We ran DFT (r2SCAN) on Ta3ZrNb2N3 [Cm] and found that its mean distance from Nb to its 3 nearest neighbours is 2.188 Å and its mean distance from Zr to its 3 nearest neighbours is 2.229 Å.
When Ta2Nb4N3 [C2/m] is calculated with DFT (PBE), the mean distance from Nb to its 3 nearest neighbours is 2.171 Å and the mean distance from Ta to its 3 nearest neighbours is 2.158 Å.